Calculated properties

We ran DFT-PBEsol on zinc silicide (ZnSi) in R-3m (at the lattice parameters of ZnAl) (remark: doubtful) and found that its mean Fermi velocity ⟨vF⟩ is 10.96 10⁵ m/s.
When intermetallic MgZrNi2 in Amm2 is calculated with DFT (r2SCAN) (remark: doubtful), the mean Fermi velocity ⟨vF⟩ is 3.198 10⁵ m/s.
We ran DFT (r2SCAN) on barium palladium germanide (BaPd2Ge) in R-3m (remark: doubtful) and found that its mean Fermi velocity ⟨vF⟩ is 5.878 10⁵ m/s.
When intermetallic AuLi3 in Pm-3m is calculated with hybrid DFT (HSE06) (remark: doubtful), the mean Fermi velocity ⟨vF⟩ is 7.851 10⁵ m/s.
When Zr2TiAu in P4/mmm (on the lattice of Zr2TiCu) is calculated with DFT-PBEsol (remark: doubtful), the mean Fermi velocity ⟨vF⟩ is 2.761 10⁵ m/s.
When Pd2AgSn in P4/mmm (on the lattice of Au2AgSn) is calculated with WC (remark: doubtful), the mean Fermi velocity ⟨vF⟩ is 6.808 10⁵ m/s.
When CaSn2Sb in P4/mmm (-3% biaxial strain in the (001) plane) is calculated with r2SCAN+D3(BJ) (remark: doubtful), the mean Fermi velocity ⟨vF⟩ is 8.183 10⁵ m/s and the E_strained − E_unstrained is 12.94 meV/atom.
We ran AM05 on intermetallic CuRh2Pt in I4/mmm and found that its mean Fermi velocity ⟨vF⟩ is 2.829 10⁵ m/s.